Computed values

According to r2SCAN, MoSi3C4 (P3m1) (remark: doubtful: the average over energy may be far from the value at the Fermi level itself, and can even change the other way) has a DOS near E_F (about ±0.4 eV) of 0.280 states/eV per atom.
At the r2SCAN+D3(BJ) level, Bi substituting for Nb (next to 2 S and 4 Se) in NbSSe (Pm) (25% Bi) shows a DOS near E_F (about ±0.4 eV) of 0.407 states/eV per atom.
At the SCAN level, Sr7CaIn2Bi2 (Fmm2) shows a DOS near E_F (about ±0.4 eV) of 0.664 states/eV per atom.
At the PBE level, V_Si^{0} (site 1 of 4) in Si2CGe (P3m1) (32-atom simulation cell) shows a DOS near E_F (about ±0.4 eV) of 0.189 states/eV per atom.
According to PBE, Na2LiTlTe3 (P4/mmm) (remark: doubtful) has a DOS near E_F (about ±0.4 eV) of 0.453 states/eV per atom.
According to PBEsol, β-diniobium nitride (P-31m) has a DOS near E_F (about ±0.4 eV) of 0.430 states/eV per atom.
According to PBE, H_i^{0} in TiW2B6 (R-3m) (36-atom simulation cell) has a DOS near E_F (about ±0.4 eV) of 0.384 states/eV per atom.
At the PBE level, N substituting for C (site 3 of 6) in ZrNb3Si2C6 (P3m1) (1 in 18) (remark: doubtful: the average over energy may be far from the value at the Fermi level itself, and can even change the other way) shows a DOS near E_F (about ±0.4 eV) of 0.315 states/eV per atom.
At the PBEsol level, HfNi4P2 (P42/mnm) shows a DOS near E_F (about ±0.4 eV) of 0.666 states/eV per atom.
At the r2SCAN level, a neutral C vacancy (site 2 of 4) in VSi3C4 (P3m1) (32-atom cell) shows a DOS near E_F (about ±0.4 eV) of 0.171 states/eV per atom, a degree of spin polarisation around E_F of 45.24 %, a total magnetic moment per cell of 4.447 Bohr magnetons and a highest spin magnetic moment among all atomic sites of 1.581 Bohr magnetons.
At the PBE level, Cu3SbSe4 (Fmm2) shows a DOS near E_F (about ±0.4 eV) of 0.493 states/eV per atom.
At the PBE level, Ag3Cu3In2 (Pmm2) shows a DOS near E_F (about ±0.4 eV) of 0.297 states/eV per atom.
According to PBEsol, Cu_Fe (site 1 of 2) in Fe2CoNiB4 (Pm) (25% Cu substitution) has a DOS near E_F (about ±0.4 eV) of 0.451 states/eV per atom, a total magnetic moment per cell of 0.000 Bohr magnetons and a highest spin magnetic moment among all atomic sites of 0.000 Bohr magnetons.
According to PBE+D3(BJ), P_S (next to 3 Mo) in TaMoS4 (P-6m2) (1 of 16 replaced) (remark: doubtful) has a DOS near E_F (about ±0.4 eV) of 0.440 states/eV per atom.
According to LDA, Bi_Si (site 2 of 2) in Pd2Si (palladium silicide) (P31m) (1 of 9 replaced) has a DOS near E_F (about ±0.4 eV) of 0.194 states/eV per atom.
According to PW91, Ti_Ta^{0} (site 1 of 2) in Ta3TiC4 (Pmmm) (32-atom simulation cell) (remark: doubtful) has a DOS near E_F (about ±0.4 eV) of 0.318 states/eV per atom.